Simulation summary

formula  space group  theory  N(E) within ~0.2 eV of E_F [states/eV per atom]
ruthenium dioxide  P4_2/mnm, no. 136  DFT (PBEsol)  0.566